DFT results

compound  case  theory  remark  reactive adsorption energy from the gas (negative if exothermic) [eV]
SiH2I2 on hydroxylated β-Ga2O3(010) carrying 5.8 on-top and 5.8 bridging OH groups per square nanometre  coverage 0.73 per nm², reacted: split into SiH2I (on O) and I (on Ga), 1 I-Si bond opened  HSE06-D3//r2SCAN+rVV10  not checked against measurements; other products may be lower  -2.21